Calculated properties

Crystal  Symmetry  System  Theory  Result
In2AsN  P-4m2  -2% biaxial strain in the (001) plane  r2SCAN  lattice constant a 3.849 Å; lattice constant c 5.682 Å; density 6.283 g/cm³; mean distance to the nearest neighbour 2.321 Å; shortest distance from In to its first shell of neighbours 2.239 Å; longest distance from In to its first shell of neighbours 2.239 Å
GeInSr  Pnma  +2% uniaxial strain parallel to [100]  PBEsol  lattice constant a 7.659 Å; lattice constant b 4.445 Å; lattice constant c 9.337 Å; density 5.747 g/cm³; mean distance to the nearest neighbour 2.954 Å; shortest distance from Sr to its first shell of neighbours 3.248 Å
BiSbSeZn  P4/nmm  at 3 GPa  r2SCAN  lattice constant a 4.709 Å; lattice constant c 8.806 Å; density 8.079 g/cm³; mean distance to the nearest neighbour 2.809 Å; mean distance from the Se site to its 4 nearest neighbours 2.776 Å
Pb3Ti2SnO9  P4mm  -  PBEsol  lattice constant a 3.920 Å; density 8.354 g/cm³; mean distance to the nearest neighbour 2.039 Å